Simulation summary

Formula & Space group & Case & Theory & WF [eV] & measured \\
\hline
La2Au & Pnma & (013) surface & PBEsol & 3.00 & - \\
(10-10)-oriented N4 Nb1 Sc3 surface & P63/mmc, #194 & - & r2SCAN & 2.82 & - \\
(001)-oriented Bi7 Li6 Te14 surface & P2/m, #10 & - & r²SCAN+rVV10 & 5.70 & - \\
(112)-oriented Ca1 Gd1 Pt2 surface & P4/mmm, #123 & - & r2SCAN & 3.19 & - \\
(011)-oriented Mg2 Ni3 Pt1 surface & Cmcm, #63 & - & r2SCAN & 4.06 & - \\
TaNi5Be2 & P4/nmm & (114) surface, no spin & r2SCAN & 5.06 & - \\
(010)-oriented copper germanium sulfide surface & Imm2, #44 & - & r2SCAN & 4.77 & - \\
ThHf2N2 & R-3m & (01-18) surface & r2SCAN & 2.84 & - \\
(031)-oriented Lu3 Pd1 surface & Pnma, #62 & - & r²SCAN+rVV10 & 3.56 & - \\
(110)-oriented Hf1 Ru2 Si1 surface & Fm-3m, #225 & - & r2SCAN & 4.18 & - \\
(001)-oriented Al1 Fe2 Pt2 Rh1 surface & P2/m, #10 & - & r2SCAN & 4.86 & - \\
(21-30)-oriented hexagonal rhenium diboride surface & P63/mmc, #194 & - & r2SCAN & 4.84 & - \\
(01-18)-oriented P3 Sc4 surface & R-3m, #166 & - & r2SCAN & 3.72 & - \\
(310)-oriented N2 Ta1 Zr3 surface & Cmcm, #63 & - & r2SCAN & 3.72 & - \\
(10-12)-oriented hafnium nitride surface & P63/mmc, #194 & - & r2SCAN & 3.59 & HfN (Fm-3m): work function = 3.7 eV \\
(001)-oriented La4 Ru1 surface & I41/amd, #141 & - & r2SCAN & 2.57 & - \\
(110)-oriented B2 ruthenium aluminide surface & - & - & PBEsol & 4.80 & - \\
(110)-oriented Sb4 Ti1 V1 surface & P4/mcc, #124 & - & r2SCAN & 4.79 & - \\
(101)-oriented Al1 Co2 Nb1 surface & I4/mmm, #139 & - & r2SCAN & 4.38 & - \\
Ba2Th3CSb3 & P63/mcm & (0001) surface & r2SCAN & 1.89 & - \\
(110)-oriented Au1 Cu1 Sc2 surface & Fm-3m, #225 & - & r2SCAN & 3.66 & - \\
(0001)-oriented Au1 B1 N1 Pt1 Ti2 surface & P-3m1, #164 & - & r2SCAN & 5.03 & - \\
Ti7Pt6Cu3N3 & Pm-3m & (110) surface & r2SCAN & 4.04 & - \\
(11-21)-oriented Sn2 Ti1 surface & P6222, #180 & - & r2SCAN & 4.18 & - \\